Calculated properties

When orthorhombic Nb4C3N [Cmmm] is calculated with MACE-MPA-0 (machine-learned potential), the energy of formation is -0.68 eV/atom.

When monoclinic Sr2TaNbF14 [Pm] is calculated with DFT (r2SCAN) (remark: without LO-TO splitting), the top optical phonon is 659 cm-1.

When CaAl2O4 [P6322] is calculated with HSE06+BSE, the refractive index at 589 nm with excitons is 1.780. Experiment gives CaAl2O4 (P21/c) a refractive index of 1.643 (at 589 nm).

When Zn4GaSi [Pmmm] is calculated with DFT (PBEsol), the density of states within about 0.2 eV of the Fermi level is 0.315 states/eV per atom, the Drude plasma energy (mean over directions) is 10.54 eV and the resistivity times mean free path, ρλ (mean over directions) is 6.334 10⁻¹⁶ Ω m².